DFT results

Crystal & Space group & Case & Method & Remark & Emission FWHM at 300 K for electron capture in charge state +2 [eV] \\
\hline
hexagonal BaTe & P6$_3$/mmc & missing Te atom (V$_{\mathrm{Te}}$) & r²SCAN+rVV10 with HSE06 band edges & further charges may be stable & 0.33 \\